DFT results

r2SCAN+rVV10 gives Ta₂₄Li₅Se₄₉ (space group P3m1, trigonal) (remark: the magnetic order is undecided) a magnetic moment of 0.08 μB/atom.